Computed values

- BiCa2NbO6 (R3, #146): r2SCAN+rVV10 atomic volume 13.8 Å³/atom
- As3Hg2Li5Se12 (P-4, #81): r2SCAN meta-GGA atomic volume 25.6 Å³/atom
- Au3InNa2 (R-3m, #166): DFT (PBE) atomic volume 22.0 Å³/atom
- F7Fe2Ni (C2, #5): r2SCAN+U atomic volume 11.9 Å³/atom